DFT results

Q: What does transition-state theory on HSE06-D3(BJ)//r2SCAN+rVV10 with a CCSD(T) cluster correction give for the etch step (*Si)3SiF + MeOH(g) → (*Si)3Si(OCH3) + HF(g) (MeOH replacing F) on F-Si(111) surface with each top Si atom singly terminated (periodic slab with a lateral area of 1.15 nm²) (remark: r2SCAN+rVV10 missed its lab check on barriers)?
A: The common logarithm of the rate in s⁻¹ per empty site for crossing the barrier from the gas at 1 Torr and 25 °C is -11.2, the common logarithm of the rate in s⁻¹ per empty site for crossing the barrier from the gas at 1 Torr and 250 °C is -5.9, the common logarithm of the rate in s⁻¹ per empty site for crossing the barrier from the gas at 1 Torr and 600 °C is -3.0, the log10(k/s⁻¹) for barrier crossing from the adsorbed state at 25 °C is -3.5 and the log10(k/s⁻¹) for barrier crossing from the adsorbed state at 250 °C is 3.3.

Task: estimate the transition-state theory on HSE06-D3(BJ)//r2SCAN+rVV10 result for the etch step (*O)2Si(OH)2 + HCl(g) → (*O)2SiCl(OH) + H2O(g) (HCl replacing OH) on amorphous SiO2 with an OH coverage of 4.1 nm⁻² (site with one Si atom initially bonded to four O atoms (1.60, 1.63, 1.64, 1.64 Å), 1.45 nm² surface cell) (remark: r2SCAN+rVV10 missed its lab check on barriers; one patch of a glass that a learned potential made; one site of one small amorphous model; the surface is metastable, as it has a lower form).
Answer: log10 of the pseudo-first-order rate constant in s⁻¹ per free site, from the gas at 1 Torr and 25 °C -9.1, log10 of the pseudo-first-order rate constant in s⁻¹ per free site, from the gas at 1 Torr and 250 °C -4.1, log10 of the pseudo-first-order rate constant in s⁻¹ per free site, from the gas at 1 Torr and 600 °C -1.4, log10(k/s⁻¹) from the adsorbed state at 25 °C -4.9, log10(k/s⁻¹) from the adsorbed state at 250 °C 2.3 and log10(k/s⁻¹) from the adsorbed state at 600 °C 6.2